[PET-OMat-S (machine-learned potential)] La2Ni2GeSi (P4mm), Ni_Ge^0 defect, 24-atom cell, from the pure elements: E_form = 1.6 eV
[rVV10] Ga8Te3SeS4 (P1), neutral Ga interstitial, 32-atom cell, from the pure elements: E_form = 0.9 eV
[SevenNet-l3i5 (machine-learned potential)] KBi2SbO6 (R3), neutral K vacancy, 40-atom cell, from the pure elements (remark: doubtful: it relaxed to a cell whose proportions differ from the given one's by over 8%): E_form = 2.9 eV
[HSE06 hybrid DFT] Ba2InGa7 (P-4m2), In_Ga^0 defect (site 2 of 5), 30-atom cell, from the pure elements (remark: doubtful: it includes the strain energy of another functional's geometry): E_form = 0.2 eV